Calculated properties

Pb₃Sn₃S₄TeSe (Cm, monoclinic); LDA (remark: doubtful: it includes the strain energy of another functional's geometry); excess enthalpy over a mechanical mixture of P3m1 Pb₃Sn₃S₄Se₂ and P3m1 Pb₃Sn₃S₄Te₂: 4.649 meV per atom
Pb6Sn6S8Te3Se (Cm); MS-B86bl (remark: doubtful: it includes the strain energy of another functional's geometry); excess enthalpy over a mechanical mixture of P3m1 Pb₃Sn₃S₄Se₂ and P3m1 Pb₃Sn₃S₄Te₂: 3.126 meV per atom
Pb₆Sn₆S₈TeSe₃ (Cm, monoclinic); HSE06 (remark: doubtful: it includes the strain energy of another functional's geometry); excess enthalpy over a mechanical mixture of P3m1 Pb₃Sn₃S₄Se₂ and P3m1 Pb₃Sn₃S₄Te₂: 3.311 meV per atom